DFT results

At the HSE06 level, MoNiCu2 [P4mm] shows a formation enthalpy of 0.2 eV/atom. According to MACE-MPA-0 (machine-learned potential), BaSrTiNbO6 [F-43m, #216] has a formation enthalpy of -3.1 eV/atom. At the r²SCAN+SOC level, niobium platinum sulfide (NbPt3S8) [P-3m1, #164] (remark: doubtful: it includes the strain energy of another functional's geometry) shows a formation enthalpy of -0.6 eV/atom. At the r2SCAN level, Ca5TeSe4 [Immm, #71] shows a formation enthalpy of -2.2 eV/atom. According to PBEsol, lithium copper gallium selenide (LiCuGa2Se4) [I-4, #82] has a formation enthalpy of -0.7 eV/atom. At the r2SCAN level, the Mg-Sc-Zn compound Mg2ScZn [F-43m, #216] shows a formation enthalpy of -0.2 eV/atom. According to WC, Ga4AlBAs6 [P3m1, #156] (remark: doubtful: it includes the strain energy of another functional's geometry) has a formation enthalpy of -0.2 eV/atom. At the PBEsol level, chalcopyrite MgGeP2 shows a formation enthalpy of -0.3 eV/atom. According to r²SCAN+D3(BJ), GaBr2I [C2/m, #12] has a formation enthalpy of -1.0 eV/atom. At the N12 level, silver manganese tin sulfide (Ag2MnSnS4) [I-42m, #121] shows a formation enthalpy of -0.1 eV/atom. At the WC level, niobium zirconium titanium nitride (Nb2ZrTiN4) [P3m1, #156] (remark: doubtful: it includes the strain energy of another functional's geometry) shows a formation enthalpy of -1.6 eV/atom. According to HSE06, Cd7Se2Te5 [C2/m, #12] (remark: doubtful: it includes the strain energy of another functional's geometry) has a formation enthalpy of -0.4 eV/atom. According to MACE-MPA-0 (machine-learned potential), the Sc-Pt-Zn compound ScPt2Zn [I4/mmm, #139] has a formation enthalpy of -1.0 eV/atom. According to r²SCAN+SOC, magnesium copper zinc selenide (MgCuZn2Se4) [I-42m, #121] has a formation enthalpy of -0.8 eV/atom. According to LDA, bismuth tin oxide (Bi2SnO5) [Cmc21, #36] has a formation enthalpy of -1.4 eV/atom. At the LDA level, Pb4F4I3Br [I4mm] (remark: doubtful: it includes the strain energy of another functional's geometry) shows a formation enthalpy of -1.8 eV/atom. At the vdW-DF level, Cu6Zn2N [P4/mmm] (remark: doubtful: it includes the strain energy of another functional's geometry) shows a formation enthalpy of 0.1 eV/atom. At the PBEsol level, TaIrGe [F-43m] shows a formation enthalpy of -0.6 eV/atom. According to r²SCAN+D3(BJ), In5GaSe6 [Cm] has a formation enthalpy of -0.6 eV/atom. According to MS2, Nb2MoPt [Fm-3m] has a formation enthalpy of -0.2 eV/atom. At the r2SCAN level, the Nb-Ru compound Nb3Ru [Immm, #71] shows a formation enthalpy of -0.2 eV/atom. According to RPA@PBEsol, chromium carbide (CrC) [Cmcm, #63] (remark: doubtful: it includes the strain energy of another functional's geometry) has a formation enthalpy of 0.3 eV/atom. According to TPSS, cesium magnesium tin telluride (Cs2MgSnTe4) [I-42m, #121] has a formation enthalpy of -0.8 eV/atom. At the r²SCAN+SOC level, the Cu-Au compound Cu2Au [Cmcm, #63] shows a formation enthalpy of 0.0 eV/atom. At the PBEsol level, silver niobium sulfide (Ag3NbS4) [I-43m, #217] shows a formation enthalpy of -0.3 eV/atom. At the BLYP level, zirconium copper germanide (ZrCuGe2) [P4/nmm, #129] shows a formation enthalpy of -0.3 eV/atom. According to PET-OMat-S (machine-learned potential), RhCu4Al5 [P4/mmm] has a formation enthalpy of -0.4 eV/atom. According to PET-OMat-S (machine-learned potential), Y2ZnFe3 [R-3m] has a formation enthalpy of -0.1 eV/atom. According to HSE06, the Sr-Sc-In compound SrScIn [P4/nmm, #129] (remark: doubtful: it includes the strain energy of another functional's geometry) has a formation enthalpy of -0.4 eV/atom. According to r²SCAN+SOC, InPS3 [Immm, #71] has a formation enthalpy of -0.3 eV/atom. At the PBEsol level, anatase-type SnO2 shows a formation enthalpy of -1.7 eV/atom. In the lab, SnO2 (rutile, P42/mnm) shows a formation enthalpy of -138.8 kcal/mol. At the MS2 level, cesium lithium gallium fluoride (Cs2LiGaF6) [Fm-3m, #225] (remark: doubtful: it includes the strain energy of another functional's geometry) shows a formation enthalpy of -2.7 eV/atom.